Calculated properties

Ag3InAl6 (P-3m1) / DFT-LDA (remark: doubtful) / density of states within about 0.2 eV of the Fermi level: 0.344 states/eV per atom
Zr3Rh2In3 (P-62m) / DFT (r2SCAN) / density of states within about 0.2 eV of the Fermi level: 0.402 states/eV per atom
ZrTiAg2Si4 (P4mm) / DFT (r2SCAN) / density of states within about 0.2 eV of the Fermi level: 0.384 states/eV per atom
Ti2VMoSi4 (Pmm2) / DFT (r2SCAN) / density of states within about 0.2 eV of the Fermi level: 0.536 states/eV per atom
Sr2Ag3In (Cm), at 3 GPa / vdW-DF2 / density of states within about 0.2 eV of the Fermi level: 0.612 states/eV per atom
LiRu2Si (Fm-3m) / PBEsol+SOC / density of states within about 0.2 eV of the Fermi level: 0.950 states/eV per atom
VOs (Pm-3m) / BLYP / density of states within about 0.2 eV of the Fermi level: 1.534 states/eV per atom / mean Fermi velocity: 3.431 10⁵ m/s
GeSiC (P3m1) / DFT (PBEsol) / density of states within about 0.2 eV of the Fermi level: 0.206 states/eV per atom / Drude plasma energy (mean over directions): 4.652 eV / Drude plasma energy (in the basal plane): 4.890 eV / Drude plasma energy (along c): 4.135 eV / resistivity times mean free path, ρλ (mean over directions): 17.75 10⁻¹⁶ Ω m² / resistivity times mean free path, ρλ (in the basal plane): 16.74 10⁻¹⁶ Ω m²
Zn5AuCu2 (I4/mmm) / DFT (PBEsol) / density of states within about 0.2 eV of the Fermi level: 0.234 states/eV per atom
Ge5C (P3m1) / r2SCAN+rVV10 / density of states within about 0.2 eV of the Fermi level: 0.065 states/eV per atom
TaRhZn2 (P4mm) / HSE12 / density of states within about 0.2 eV of the Fermi level: 0.164 states/eV per atom / mean Fermi velocity: 3.774 10⁵ m/s
Ti3Mo3SnGe (R3) / optB88-vdW / density of states within about 0.2 eV of the Fermi level: 1.079 states/eV per atom